Compound, Symmetry, Case, Method, Distance from F to its nearest atom (at the core) [Å], Löwdin charge of F (at the core) [e], Distance of its best site from the core's centre [Å], Excess Voronoi volume of its best site in the clean core [%]
Zr, P63/mmc, "interstitial F at the prismatic ⟨a⟩ edge dislocation, Burgers vector 1/3⟨11-20⟩, line along [0001], glide plane (1-100), one defect per 10.2 Å of line", DFT-PBEsol, 2.33, -0.36, 4.0, 3.5